First-principles data

[DFT-PBEsol] Ba₃Ga₃Si₂NbO₁₄ (P321, No. 150), +1.8% [11̄00]/[0001] shear strain: average nearest-neighbor distance ⟨dNN⟩ = 1.860 Å, shortest center-to-vertex distance in the Si coordination polyhedron = 1.606 Å, distance from Si to its farthest first-shell neighbor = 1.659 Å
[DFT-PBE] Co3NiFe4 (Im-3m), -4.5% uniaxial strain along [001], other dimensions held: average nearest-neighbor distance ⟨dNN⟩ = 2.428 Å, shortest center-to-vertex distance in the Co coordination polyhedron = 2.428 Å, distance from Co to its farthest first-shell neighbor = 2.428 Å
[DFT-PBEsol] CoAgSi₂ (Pmc2₁, No. 26), -3% biaxial strain in (100), no Poisson relaxation: average nearest-neighbor distance ⟨dNN⟩ = 2.282 Å, shortest center-to-vertex distance in the Co coordination polyhedron = 2.212 Å, distance from Co to its farthest first-shell neighbor = 2.352 Å
[DFT-PBEsol] PtNiGe₂ (Pmn2₁, No. 31), +3.6% [010]/[001] shear strain: average nearest-neighbor distance ⟨dNN⟩ = 2.414 Å, shortest center-to-vertex distance in the Pt coordination polyhedron = 2.387 Å, distance from Pt to its farthest first-shell neighbor = 2.919 Å
[DFT-PBE] BeZnSe₂ (P3m1, No. 156), +1.5% [0001]/[112̄0] shear strain: average nearest-neighbor distance ⟨dNN⟩ = 2.307 Å, shortest center-to-vertex distance in the Se coordination polyhedron = 2.240 Å, distance from Se to its farthest first-shell neighbor = 2.466 Å
[DFT-PBEsol] ZrPbPBr, two-dimensional (2D) nanosheet, +2.4% in-plane biaxial strain: average nearest-neighbor distance ⟨dNN⟩ = 2.666 Å, out-of-plane distance between the outermost atoms = 7.337 Å, shortest center-to-vertex distance in the Pb coordination polyhedron = 2.673 Å, distance from Pb to its farthest first-shell neighbor = 2.673 Å
[DFT-PBEsol] SnGeSi₂O₈ (Pmmm, No. 47), +3% biaxial strain in (001), no Poisson relaxation: average nearest-neighbor distance ⟨dNN⟩ = 1.874 Å, shortest center-to-vertex distance in the Si coordination polyhedron = 1.802 Å, distance from Si to its farthest first-shell neighbor = 1.943 Å
[DFT-PBE] MnGaGe (P4/nmm, No. 129), +1% biaxial strain in (100), no Poisson relaxation: average nearest-neighbor distance ⟨dNN⟩ = 2.544 Å, shortest center-to-vertex distance in the Ge coordination polyhedron = 2.531 Å, distance from Ge to its farthest first-shell neighbor = 2.804 Å